Computed values

[r2SCAN] monoclinic Cu2FrLiNa2P2 [C2/m] (remark: doubtful: the cell and its end members may not have kept one structure): energy relative to the composition-weighted average of FrNa2Cu3P2 and FrNa2Li3P2 in their R-3m forms = -19.11 meV/atom